First-principles data

With HSE06 ΔSCF on r2SCAN+rVV10 geometries, we obtain for an O atom (in C5H14NOSn; bonded to H and Sn; donating an H bond to O) of the adsorbed product of the step O-Sn(iPr)(NMe2)2* + H2O → O-Sn(iPr)(NMe2)(OH)* + HNMe2 (earlier: Sn(iPr)(NMe2)3 binds at O-H and loses NMe2 as HNMe2) on amorphous InGaZnO4 with 6.9 OH per nm² (coverage 0.86 per nm²) (remark: not checked against measurements; one small patch, and a learned potential made the glass; the surface is metastable, as it has a lower form; the product may have lower forms) an O 1s core-level shift with respect to O bound to 2 H atoms in gaseous H₂O of -4.32 eV.

With PBEsol ΔSCF on r2SCAN+rVV10 geometries, we obtain for a surface O atom (bonded to 2 H and 2 La; donating an H bond to F, donating an H bond to O; 0.2 Å above the adsorbate-free surface's top heavy atom) beside the adsorbed product of the step O-H* + WF6 → O-WF5* + HF on hydroxylated hexagonal La2O3(0001), with 10.0 OH per nm² (coverage 0.83 per nm²) (remark: its lab check passed, but had no case like this; one of several forms of this termination; the surface is metastable, as it has a lower form; the substrate's O line converged slowly; the product may have lower forms; a little less sure, as it converged slowly) a ΔE_B(O 1s) relative to the substrate line of 3.73 eV.

With PBEsol ΔSCF on r2SCAN geometries, we obtain for an added O atom (bonded to 1 Ta at 1.77 Å and 1 Al at 1.91 Å with an angle of 168°; 2.0 Å into the amorphous Al2O3 from the electrode's outer plane) at interstitial O (2.0 Å into the amorphous Al2O3 from the electrode's outer plane) in a stack of amorphous Al₂O₃ sandwiched between TaN(001) electrodes with 4.8 additional O atoms/nm² (remark: atoms' shifts narrowly missed their lab check; one small model of the interface; the stack has a lower, rebuilt form; includes a wider rearrangement of the stack; atoms move off their sites; the shift's zero is unsure by a few tenths of an eV) an O 1s binding energy shift with respect to the average in defect-free amorphous Al₂O₃ at 3–5.5 Å from the metal of -1.55 eV, an O 1s binding energy shift due to initial-state effects, taking as reference the mean line 3 to 5.5 Å from the metal in the defect-free amorphous Al₂O₃ layer of 0.00 eV and a final-state term of ΔE_B(O 1s) relative to the mean E_B at 3–5.5 Å from the metal in defect-free amorphous Al₂O₃ of -1.55 eV.

Calculations on an O atom (bonded to 3 Zr at 2.04 to 2.48 Å and 1 Hf at 2.07 Å; 0.2 Å from the defect's centre; 2.7 Å into the amorphous Hf0.5Zr0.5O2 from the SiO2/Hf0.5Zr0.5O2 interface nearest the channel's lower face) at an O vacancy (charge +2; 2.8 Å into the amorphous Hf0.5Zr0.5O2 from the SiO2/Hf0.5Zr0.5O2 interface nearest the channel's lower face) in a stack of Hf₀.₅Zr₀.₅O₂/SiO₂ on a (001)-oriented silicon substrate with PBEsol ΔSCF on HSE06 geometries (remark: atoms' shifts narrowly missed their lab check; one small model of the interface; atoms move off their sites; the defect has rebonded away from its first site; a final state kept from drawing electrons into an empty level; includes this model's interface dipole) yield a ΔBE of O 1s (reference: mean line inside the a-SiO₂ on top of the channel, defect absent) of -0.70 eV, an initial-state contribution to the O 1s core-level shift, referenced to the mean line in the defect-free amorphous SiO₂ on the channel's upper face of 0.66 eV and a relaxation (final-state) component of the O 1s BE shift with respect to the mean line in the undefected amorphous SiO₂ on the channel's upper face of -1.36 eV.

Calculations on an O atom (bonded to 1 Zn at 1.99 Å and 3 In at 2.13 to 2.40 Å; 4.7 Å from the defect's centre; 4.4 Å into the amorphous InGaZn4O7 from the interface) at an O vacancy with added NH (charge 0; 1.2 Å into the amorphous InGaZn4O7 from the interface) in a stack of amorphous HfO₂ film on amorphous InGaZn₄O₇ with HSE06 ΔSCF (remark: atoms' shifts narrowly missed their lab check; one small model of the interface) yield a defect-induced shift in the O 1s binding energy of the same atom of 0.06 eV.

Calculations on an O atom (bonded to 2 Ga at 1.83 to 1.85 Å and 1 Zn at 2.11 Å; 2.6 Å from the defect's centre; 3.2 Å into the amorphous InGaZnO4 from the interface) at an O vacancy with 2 N in place of 2 O beside it (charge +6; 4.0 Å into the amorphous InGaZnO4 from the interface) in a stack of amorphous SiO2 on amorphous InGaZnO4 (model 2) with r2SCAN ΔSCF on HSE06 geometries (remark: atoms' shifts narrowly missed their lab check; one small model of the interface; includes a wider rearrangement of the stack; an unsure alignment; atoms move off their sites; the defect has rebonded away from its first site) yield a defect-induced shift in the O 1s binding energy of the same atom of 1.90 eV.

With HSE06 ΔSCF on r2SCAN geometries, we obtain for an O atom (neighbours Ga at 1.86 Å (which has 3 O), Ga at 1.91 Å (4 O), Zn at 1.98 Å (4 O); 2.84 Å from the defect) at an O vacancy holding one H (charge -1; as H on metal; the missing O was bonded to 1 Ga and 3 Zn; nearest metals Ga at 1.8 Å, Zn at 2.6 Å, Zn at 2.6 Å, Zn at 2.7 Å and Ga at 2.8 Å) in a-Ga-Zn-O (cation ratio Ga:Zn = 1:1) (remark: not checked against measurements; a learned potential made the glass; metals trap two of the electrons; includes a lasting rearrangement of the glass; without the cell's charged background, about 0.2 eV higher per unit of positive charge) an O 1s core-level binding energy shift relative to the O average in the defect-free film of 0.32 eV.

Calculations on an O atom (of a hydroxyl; neighbours In at 2.21 Å (which has 6 O), In at 2.27 Å (5 O); H at 0.970 Å; 0.97 Å from the defect) at interstitial H (charge -1; as a hydroxyl; nearest metals Zn at 2.3 Å, In at 2.5 Å, In at 2.7 Å, In at 2.8 Å and In at 2.9 Å) in a-In-Zn-O (cation ratio In:Zn = 2:1) with LAK ΔSCF on r2SCAN geometries (remark: a learned potential made the glass; it may ionize in a larger cell; metals trap two of the electrons, and in HSE06 such forms are almost never as stable as charge +1; without the cell's charged background, about 0.2 eV higher per unit of positive charge) yield an O 1s core-level binding energy shift relative to the O average in the defect-free film of 1.23 eV.